free-standing HfO2 slab (parent phase: monoclinic P21/c, orientation: (010), cation layers: 6), exchange of one O for 2 Cl on both faces, 1 per face per 26 Å² cell / r²SCAN+rVV10 (remark: not checked against measurements) / mean interplanar spacing of cation planes 1 and 2 over both film surfaces, indexed from each surface inwards: 2.691 angstrom / mean interplanar spacing of cation planes 2 and 3 over both film surfaces, indexed from each surface inwards: 2.588 angstrom / mean interplanar spacing of cation planes 3 and 4 over both film surfaces, indexed from each surface inwards: 2.599 angstrom
free-standing Hf0.5Zr0.5O2 slab (parent phase: monoclinic P21/c, orientation: (100), cation layers: 8), alternating Hf/Zr atomic layers, clean surfaces / r²SCAN+rVV10 (remark: not checked against measurements) / mean interplanar spacing of cation planes 1 and 2 over both film surfaces, indexed from each surface inwards: 2.204 angstrom / mean interplanar spacing of cation planes 2 and 3 over both film surfaces, indexed from each surface inwards: 2.798 angstrom / mean interplanar spacing of cation planes 3 and 4 over both film surfaces, indexed from each surface inwards: 2.248 angstrom / mean interplanar spacing of cation planes 4 and 5 over both film surfaces, indexed from each surface inwards: 2.794 angstrom